Calculated properties

According to r2SCAN meta-GGA, tetragonal Y5Rh4Au (P4/mmm) has an Im ε_inter at ħω = 3 eV of 8.4 and an Im ε_inter at ħω = 5 eV of 8.5.
According to r2SCAN meta-GGA, tetragonal MgNiAu6 (P4/mmm) has a shortest Au–Au distance of 2.82 Å, a d_NN(Ni–Au) of 2.83 Å and a d_NN(Mg–Au) of 2.86 Å.
According to r2SCAN meta-GGA, tetragonal Mg2VNi9 (P4/mmm) has a DOS at E_F of 0.52 per eV per atom.
At the r2SCAN meta-GGA level, B2 YbRu shows a magnetization M of 0.0 μB/atom.
According to r2SCAN meta-GGA, triclinic Cs2CaPu3O12 (P-1) has a calculated VBM–CBM gap of 0.8 eV.
According to r²SCAN+U, cubic YCu4Co3O12 (Im-3) has a B/G of 2.33, a v_l of 7.29 km s⁻¹, a S-wave velocity V_S of 3.81 km s⁻¹, an average acoustic velocity of 4.26 km s⁻¹, a Debye temperature of 598 K and a lower limit of lattice thermal conductivity of 1.8 W/(m·K).
According to HSE06 hybrid DFT, triclinic C24H34Cl2N4NiO4P2S4 (P-1) has a calculated smallest direct band-gap energy E_g,dir of 3.87 eV and a calculated E_g^SOC of 3.81 eV.
At the r2SCAN meta-GGA level, orthorhombic LaEuZr2O7 (Imma) shows an n-type DOS effective mass of 12 m0, an effective density of states in the conduction band at 300 K of 1e+21 cm⁻³, an energy offset of the next same-spin conduction band of 0.00 eV, an energy offset to the CBM of the other spin channel of 3.32 eV, an effective mass of a hole (m*_h) of 4.9 m0 and a m*_DOS,h of 3.2 m0.
At the r2SCAN meta-GGA level, monoclinic NaOsO2F2 (P21/c) shows a magnetization M of 0.0 μB/atom.
At the r²SCAN+rVV10 level, C13H13OP (Pc) shows a B/G of 2.60, a v_l of 3.74 km s⁻¹, a S-wave velocity V_S of 1.89 km s⁻¹, an average acoustic velocity of 2.12 km s⁻¹, a Debye temperature of 299 K and a lower limit of lattice thermal conductivity of 0.94 W/(m·K).
At the r2SCAN meta-GGA level, tetragonal LaRh2Ga2 (P4/nmm) shows a DOS at E_F of 0.46 per eV per atom.
According to r2SCAN meta-GGA, tetragonal Zr2AgSn (P4/mmm) has a main component V_zz of the EFG tensor at Sn of -10.6 ×10²¹ V/m² and a quadrupole asymmetry parameter for tin of 0.00.
At the r2SCAN meta-GGA level, monoclinic Y8CuAg2 (Cm) shows a product of resistivity and electron mean free path along the least favourable axis of 55.2 ×10⁻¹⁶ Ω m² and a current spin polarisation P of 3 %.
At the r2SCAN meta-GGA level, cubic ScMgPdIn (F-43m) shows a Sc 3d orbital occupancy per atom of 2.0, a centre of gravity of the occupied Sc 3d states with respect to the Fermi energy of -1.72 eV, a Pd 4d orbital occupancy per atom of 9.3, a centre of gravity of the occupied Pd 4d states with respect to the Fermi energy of -3.34 eV, an In 5s orbital occupancy per atom of 1.3 and a centre of gravity of the occupied In 5s states with respect to the Fermi energy of -6.36 eV.
According to r2SCAN meta-GGA, tetragonal Zr2ZnAl (I4/mmm) has a product of resistivity and electron mean free path along the least favourable axis of 26.4 ×10⁻¹⁶ Ω m².
At the r²SCAN+U shifted to the HSE06 gap level, monoclinic Ca2HfWO6 (P21/c) shows a refractive index (589 nm, 23° from c) of 2.05, a refractive index for 589 nm light polarised at an angle of 12° to the a-axis of 2.12 and an index of refraction along b at a wavelength of 589 nm of 2.16.